DFT results

Mg2Pb3Se3TeS [Imm2] was studied in GGA-PBEsol, where its CBM effective mass equals 0.21 mₑ. Within PET-MAD-S 1.6 (machine-learned potential), a sheet of PdF4 [Cmce] (1 layer) (remark: doubtful: it includes the strain energy of another functional's geometry) is found to have an E_form of -1.27 eV/atom. Y6SiTe3S2 [No. 12] was studied in r2SCAN+SOC (remark: doubtful: it includes the strain energy of another functional's geometry), where its E_form equals -1.76 eV/atom. A (11-20)-oriented surface of Ca2Cu2AsSb [No. 187] (8.6 Å slab) was studied in r²SCAN, where its ionization energy equals 4.01 eV. Ti3Nb3GeSi2 [No. 189] was studied in rev-vdW-DF2, where its DOS within ~0.2 eV of EF equals 0.834 states/eV per atom. Na2LaYTe2S2 [P2/m] was studied in PET-OMat-S (machine-learned potential), where its E_form equals -1.55 eV/atom. A Te_i[0] center in LaAuSTe [No. 57] (32-atom supercell, referenced to the pure elements) was studied in PET-OMat-S (machine-learned potential), where its formation energy equals 2.33 eV. Within r2SCAN+rVV10, Cd substituting for Ge in Mg2GeO4 [Fd-3m] (1 in 8) is found to have a theoretical largest eigenvalue gap in the neighborhood of the Fermi level of 3.655 eV and a theoretical electronic gap between occupied and empty levels of 0.000 eV. Experimentally, Mg2GeO4 (spinel, Fd-3m) has an optical gap of 5.1 eV (film, spectroscopic ellipsometry).